Compound	Theory	Remark	Segregation energy from the same defect in bulk RuAl (negative if bound) [eV]
diffusion of the interstitial O along the Σ3 (111)[1-10] symmetric tilt grain boundary in CsCl-type RuAl	RPBE	not checked against measurements	-0.84